ZnF<sub>2</sub>(110), reaction Zn(CH3)2* → Zn vacancy + Zn(CH3)2(g) at a top Zn atom (originally bonded to 5 F), 1.65 nm² cell | ωB97M-V//r²SCAN+rVV10 (remark: not checked against measurements; a state may be metastable) | desorption energy of the etch product 0.63 eV
amorphous InGaZnO4, O atom (bonded to 2 In, 1 Ga and 1 Zn; 3.91 Å from the defect) at an O vacancy (charge +2; the missing O was bonded to 1 In and 2 Ga; nearest metals Ga at 1.9 Å, Ga at 2.2 Å, In at 2.3 Å, Zn at 2.8 Å and Zn at 2.9 Å) | DFT (r2SCAN) (remark: such values missed their lab check; a learned potential made the glass) | quadrupole coupling C_Q of ¹⁷O 4.92 MHz | field-gradient asymmetry η 0.28
surface reaction NiCl* + H* = Ni* + HCl* on the Ni/Si-terminated (111) facet of NiSi | rev-vdW-DF2 (remark: this method missed its lab check) | activation barrier from the separately adsorbed reactants 2.16 eV
monoclinic gallia, Zn<sub>Ga</sub>, in its lowest form at each charge | DFT (r2SCAN) (remark: not checked against measurements) | relaxation volume (charge -1, Fermi level at the valence band top) 4.0 Å³ | relaxation volume (charge -1, Fermi level at the conduction band bottom) -3.2 Å³ | slope of the formation energy with tensile biaxial strain in the (001) plane (charge -1, Fermi level at the valence band top) -70 meV/% | slope of the formation energy with tensile strain under uniaxial stress along [100] (charge -1, Fermi level at the valence band top) -17 meV/%